Calculated properties

When Zr₂AlC (space group #166) is calculated with HSEsol, the density of states within about 0.2 eV of the Fermi level is 0.265 states/eV per atom and the mean Fermi velocity is 6.376 10⁵ m/s.

When MgIrCu₂ (space group #123) is calculated with DFT (LDA), the density of states within about 0.2 eV of the Fermi level is 0.501 states/eV per atom and the mean Fermi velocity is 5.295 10⁵ m/s.

We ran DFT-PBEsol on Rh₂ZnGe (space group #123) and found that its density of states within about 0.2 eV of the Fermi level is 0.380 states/eV per atom, its mean Fermi velocity is 4.463 10⁵ m/s, its shear modulus (Hill average) is 57.03 GPa, its Young's modulus (Hill average) is 156.6 GPa, its elastic constant C11 is 276.8 GPa and its elastic constant C12 is 182.0 GPa.

We ran BLYP on In3Sc2Au2Zn (space group P-4m2) (on the lattice of Mg3Sc2Au2Zn) and found that its density of states within about 0.2 eV of the Fermi level is 0.477 states/eV per atom.

We ran DFT-HSE06 on Pd₂CdZn₆ (space group #189) and found that its density of states within about 0.2 eV of the Fermi level is 0.216 states/eV per atom.

We ran DFT-HSE06 on Ti₄CAs₂N (space group #164) (in the Ti₄CSb₂N lattice) and found that its density of states within about 0.2 eV of the Fermi level is 0.418 states/eV per atom.

We ran DFT-PBEsol on Hf₃Zn₂Ga (space group #164) and found that its density of states within about 0.2 eV of the Fermi level is 0.669 states/eV per atom, its elastic constant C11 is 200.1 GPa, its elastic constant C12 is 107.3 GPa, its elastic constant C13 is 73.01 GPa, its elastic constant C33 is 231.4 GPa and its elastic constant C44 is 19.87 GPa.

When AgAu₅Ga₂ (space group #139) is calculated with SOGGA (remark: doubtful), the density of states within about 0.2 eV of the Fermi level is 0.261 states/eV per atom.